{"compound": "Hf3N4", "space_group": "Fd-3m, cubic", "method": "DFT (r2SCAN)", "rms displacement along one axis at 298 K (Hf) [Å]": 0.058, "rms displacement along one axis at 298 K (N) [Å]": 0.065}